DFT results

Crystal & Space group & System & Theory & Remark & Result \\
\hline
MgN6 & No. 70 & - & r2SCAN meta-GGA & doubtful: a label or description may not fit the structure that was computed & average electronic part of the relative permittivity 2.269 \\
SnSi2 & No. 141 & cell parameters taken from GeSi2 & SCAN & - & mean density of states in a window of roughly ±0.2 eV centred on EF 0.020 states/eV per atom \\
HfMoSn & I4/mmm & on the lattice of HfNbSn & r²SCAN+SOC & - & mean density of states in a window of roughly ±0.2 eV centred on EF 0.624 states/eV per atom \\
Sn5S4Se & No. 139 & - & GGA-PBEsol & - & stiffness matrix element C44 16.62 GPa; VRH Poisson's ratio 0.283; longitudinal sound velocity vl (polycrystalline) 4.287 km s⁻¹; shear sound speed (polycrystalline) 2.360 km s⁻¹; Debye temperature from elastic wave velocities 270.9 K \\